Compound  Symmetry  Case  Functional  Remark  Result
3C-SiC (F-43m) with In on 1.56% of the C sites (7.6×10²⁰ cm⁻³)  -  periodic array of neutral dopants, at the undoped r2SCAN lattice, no spin-orbit coupling  r2SCAN meta-GGA  not checked against measurements  dopant-induced VB edge shift (host-core reference) -0.113 eV; band-unfolding weight of the VBM state 87 %; In contribution to the valence band maximum 0.6 %; exchange splitting of the valence band maximum (minority minus majority spin) 0.008 eV; change in CBM energy due to doping, with the host atom cores as reference 0.009 eV; band-unfolding weight of the CBM state 96 %
bare TiN (100) substrate  -  N atom (bonded to 3 Si, and to Ti of the surface) of intact adsorbed trisilylamine, θ = 0.86 nm⁻²  r2SCAN on r2SCAN+rVV10 geometries  at best metastable, as a reacted form is lower  ground-state q_Bader(N) -2.27 e; Bader charge on core-ionised N, counting the hole's positive charge -1.76 e; increase in the adsorbate's Bader electron population with the core hole (an overestimate of the charge transfer) 0.60
CoSi2 (cobalt disilicide)  Fm-3m, No. 225  C1 (fluorite) structure, hydrostatic pressure held at 8 GPa, pulled along [111] with the remaining stresses relaxed to that hydrostatic state, stress and strain zeroed after pressurization  r2SCAN meta-GGA  the structure may change to another form before the highest stress  true tensile stress at 10% strain 15.6 GPa; true tensile stress at 12.5% strain 19.7 GPa; true tensile stress at 15% strain 24.9 GPa; true tensile stress at 17.5% strain 29.5 GPa; true tensile stress at 20% strain 33.5 GPa; true tensile stress at 22.5% strain 36.8 GPa
Ru (ruthenium metal)  P63/mmc, No. 194  I1 stacking fault on (0001), ε∥ = −2% (biaxial, in-plane, tension positive)  PBEsol on r2SCAN geometries  not checked against measurements  planar fault energy 323 mJ/m²
m-ZrO2 (-101) slab in vacuum (P21/c, 8 cation layers)  -  HCl uptake: 3 per 35 Å² per face  PBEsol on r2SCAN+rVV10 geometries  not checked against measurements; sensitive to the arrangement of H  abs(E_vac(top face) − E_vac(bottom face)) 0.01 eV
alpha-quartz SiO2  P3221  interstitial B, in its lowest form at each charge  DD-r2SCAN  a doubtful state; not checked against measurements  defect relaxation volume in charge state +3 at EF = E_VBM -9.4 Å^3; relaxation volume (charge state +3, electron reservoir at the CBM) 52.6 Å^3; dΔE_f/dε for (001) in-plane biaxial strain (positive in tension), q = +3, εF = 0 at the VBM 46 meV/%; strain derivative of the defect formation energy for uniaxial stress along [100] (tensile strain positive), charge state +3, EF at the VBM, minimum over defect orientations 16 meV/%; max ∂E_form/∂ε for [100] uniaxial stress, tension positive, maximum taken over orientations, charge state q = +3, εF = VBM 22 meV/%
reaction Ta((CH3)3CNH)(NH)* → Ta((CH3)3CNH2)N* on N-terminated ε-TaN(10-11)  -  -  harmonic transition-state theory on r2SCAN+rVV10//rev-vdW-DF2  the same calculation in rev-vdW-DF2 missed its lab check on barriers  log10(kf/s⁻¹) at 200 °C -5.1; log10(kf/s⁻¹) at 300 °C -1.9; log10(kf/s⁻¹) at 400 °C 0.3; log10 of the reverse rate constant in s⁻¹ at 300 °C 2.4
Mg_Sn in free-standing monolayer 1T-SnS2  -  -  dielectric-dependent range-separated hybrid r2SCAN  one charge is never the lowest in HSE06 (negative U); such values missed their lab check  transition level ε(0/-) measured from the VBM 2.47 eV; transition level ε(0/-) measured down from the CBM 1.11 eV; absolute (0/-1) transition level (vacuum level = 0) -5.55 eV; transition level ε(-/2-) measured from the VBM 2.09 eV; transition level ε(-/2-) measured down from the CBM 1.49 eV; absolute (-1/-2) transition level (vacuum level = 0) -5.94 eV
gas-phase dissociation PEt3 → PEt2 + C2H5  -  -  r2SCAN-D4//ωB97X-D3(BJ)  not checked against measurements  BDE at 0 K 2.67 eV
gaseous SnOI  -  name: iodooxotin  PBE0-D3(BJ)//ωB97X-D3(BJ)  not checked against measurements  vertical IE 9.37 eV; adiabatic ionisation energy to the rearranged cation 7.70 eV; EA_adiab 3.18 eV
non-crystalline Si3N4 with 4.3 surface NH2 and 4.3 surface NH per square nanometer  -  bis(cyclopentadienyl)ruthenium adsorbed, 1.16 nm² of surface per supercell  r2SCAN+rVV10  one patch of a glass that a learned potential made; the slab has a lower form  closest Ru···H contact, Ru of the molecule to H of the surface 2.95 Å; total Bader charge of the adsorbed molecule 0.00 e
gas-phase reaction Nb(OH)5 → Nb(OH)4 + OH  -  -  r2SCAN-D4//PBE0-D3(BJ)  not checked against measurements  bond dissociation energy at 298 K (as an enthalpy) 416.8 kJ mol⁻¹
Te(SH)⁻ + H dissociation channel of electron attachment to an isolated TeH(SH) molecule  -  -  B2GP-PLYP-D3(BJ)//ωB97X-D3(BJ)  not checked against measurements  thermochemical threshold at 0 K 0.51 eV
H-transfer step from adsorbed SiH2 to the Mo(110) surface, SiH2* → SiH* + H*  -  -  rev-vdW-DF2  -  Si-H bond length in the transition state (breaking bond) 2.17 Å; imaginary frequency of the transition state (magnitude, rigid slab) 480 cm-1; net Bader charge of the adsorbate at the transition state -0.49 e; ZPE correction to Ea,fwd -0.05 eV
double-layer α-In2Se3 with an AcBbA lower layer (4-fold side up) and a BcCaB upper layer (4-fold side down)  -  under 0.5 GPa of vertical compressive stress, atomic planes lettered upward, capitals mark anions  rev-vdW-DF2  not checked against measurements; a layer's own planes slip at some shifts, so it may keep its form only by symmetry  VBM energy with the top-side vacuum level set to zero -6.486 eV; CBM energy referenced to the top-surface vacuum level -6.030 eV
C15 MgCu2  -  (110) surface orientation, in-plane transport direction orthogonal to [1-10], no grain boundaries, purely diffuse surface scattering  r2SCAN + a Boltzmann size-effect model  not checked against measurements; its bulk resistivity comes from a calculation that missed its lab check  ρ_film (5 nm, 295 K) 15.6 μΩ cm; ρ_film (10 nm, 295 K) 10.0 μΩ cm; ρ_film (20 nm, 295 K) 7.12 μΩ cm
LaNi5P3  Cmcm  r2SCAN structure, axes a < c < b  PBEsol + Boltzmann transport with a constant relaxation time  the same calculation in r2SCAN missed its lab check on Hall coefficients for a constant mean free path  ordinary low-field Hall coefficient RH for B ∥ a at 295 K (negative for electrons) 3.34 ×10⁻¹⁰ m³/C; low-field Hall coefficient R0 for H ∥ b at T = 295 K 0.118 ×10⁻¹⁰ m³/C; ordinary Hall coefficient R0 in the low-field limit (T = 295 K, H ∥ c, negative for electrons) 3.80 ×10⁻¹⁰ m³/C; directionally averaged low-field Hall coefficient R0 at T = 295 K 2.42 ×10⁻¹⁰ m³/C
Sb in place of one Al atom 2.7 Å below the Al-terminated γ-TiAl(110) surface  -  indices of the four-atom cell  RPBE on rescaled rev-vdW-DF2 geometries  the same calculation in rev-vdW-DF2 missed its lab check on pure metals  substitution energy of Sb for Al (Sb referenced to gas-phase SbH3 minus 3/2 H2, Al to solid Al) -0.61 eV; segregation energy ΔE_seg referenced to a like site 5.5 Å beneath the surface (negative values favour this site) 0.01 eV
Rh (rhodium metal)  Fm-3m, No. 225  freestanding 0.76-nm-thick (100)-oriented thin film, 4 monolayers  r2SCAN meta-GGA  magnetic here, unlike the bulk, perhaps spuriously  relaxed interlayer distance between layers 1 and 2 from the top 1.836 Å; relaxed interlayer distance between layers 2 and 3 from the top 1.919 Å; relaxed interlayer distance between layers 3 and 4 from the top 1.836 Å
polar orthorhombic ZrO2 with Ce substituting for 3.12% of the cations  -  no applied stress, random alloy modelled by one Zr31CeO64 SQS, single-domain, axis convention: 1 the longest axis, 3 parallel to P on the fluorite-referenced branch  HSE06 hybrid DFT  not checked against measurements  elastic tensor component C11 347 GPa; elastic tensor component C22 402 GPa; elastic tensor component C33 394 GPa; elastic tensor component C23 132 GPa; elastic tensor component C13 101 GPa; elastic tensor component C12 135 GPa
bare W(110)  -  (cyclopentadienyl)tris(dimethylamido)hafnium adsorbed on a full inhibitor layer of acetylacetone (enol) (bound by Hacac → C5H7O2* + ½ H2; 2.7 per nm²), less one molecule per cell,, 1.48 nm² cell  transition-state theory on optB88-vdW//r2SCAN+rVV10  not checked against measurements; with estimated vibrations  Arrhenius Ea for molecular desorption at 250 °C 1.95 eV; log10 of the molecular desorption rate constant in s⁻¹ at 150 °C 0.7; log10 of the molecular desorption rate constant in s⁻¹ at 250 °C 5.2; log10 of the molecular desorption rate constant in s⁻¹ at 350 °C 8.2
layered hexagonal phase of GaN containing zinc at 12.5% and hafnium at 12.5% of the cation sites, constrained to stay flat  -  unstressed, disorder represented by a single Ga36Zn6Hf6N48 quasirandom cell  HSE06 on r2SCAN+rVV10 geometries  not checked against measurements  ΔEv relative to wurtzite (anion alignment) 0.38 eV; conduction-band offset relative to the wurtzite phase, aligned at the anions 0.03 eV
non-crystalline In–Ga–Zn oxide with [In]:[Ga]:[Zn] = 4:1:1  -  In atom (with a share of the trapped electrons; neighbours O at 2.12, 2.14, 2.23 and 2.33 Å; nearest metal Zn at 2.57 Å; 2.33 Å from the defect) at interstitial H (charge -1; as a hydroxyl; nearest metals In at 2.3 Å, Zn at 2.4 Å, In at 2.6 Å, In at 2.7 Å and In at 3.4 Å)  r2SCAN meta-GGA  a learned potential made the glass; it may ionize in a larger cell; metals trap two of the electrons, and in HSE06 such forms are almost never as stable as charge +1; includes a lasting rearrangement of the glass  change in s-orbital occupation in the atomic sphere relative to the same atom in the defect-free structure 0.16
ZrAl  Cmcm  randomly placed Zr vacancies, 6.2 per 100 lattice sites, or 12% of the Zr sites, atoms at rest, averaged over directions  LDA + Kubo-Greenwood on PBEsol geometries  not checked against measurements; many defects may have changed form on relaxing  ρ0 156 μΩ cm; residual resistivity per unit defect concentration 25 μΩ cm per % of sites